formula	symmetry	functional	atomic volume [A^3/atom]
In2 Pd1 Pt2	C2/c	r2SCAN	17
Ca2 N1 Sb1 Zn1	P4/mmm	r2SCAN	20
Cl9 Cu2 Pd1 Rb3	P-3m1	r2SCAN+U	23
SrCaCdO2Cl2	Cm	r2SCAN	21